Simulation summary

BiLa2NaSSe (P-3m1, trigonal) by Meep, on r2SCAN with the gap of HSE06 → extinction ratio of the wire grid at 248 nm 35.0 dB, WGP transmission T (λ = 248 nm) 44 %